HSE06 ΔSCF predicts that an O atom (bonded to 2 Si at 1.64 to 1.67 Å with an angle of 141°; 3.4 Å from the defect's centre; 1.0 Å into the amorphous SiO2 from the Si/SiO2 interface at the channel's upper face) at a Si dangling bond (backed by three Si) (charge 0; spin moment 1 μB; 0.6 Å into the Si from the Si/SiO2 interface at the channel's upper face) in a stack of ZrO₂/SiO₂/Si(001) (remark: atoms' shifts narrowly missed their lab check; one small model of the interface; the mean of any spin-split line) has an O 1s core-level shift relative to the mean binding energy inside the defect-free amorphous SiO₂ on the channel's upper face of -0.64 eV. RPBE//r2SCAN+rVV10 predicts that the reaction GaCH3(g) + H* → GaH(CH3)* (insertion in a surface bond) at a surface Ge atom on H-terminated Ge(001)-(2×1) (lateral cell area of 2.56 nm²) (remark: not checked against measurements) has a binding energy before reaction (negative if bound) of -0.01 eV and a reaction energy relative to the separated reactants of -0.82 eV.